Calculated properties

B19 WIr (space group Pmma) / r²SCAN / shear modulus 195 GPa / Young's modulus 496 GPa
F-43m GaN(110) contacted by Fm-3m ScSe(100) / r2SCAN+rVV10 with HSE06 band edges (remark: this method failed a lab check: a barrier's change between two metals on one substrate) / electron barrier 0.738 eV / hole barrier 2.27 eV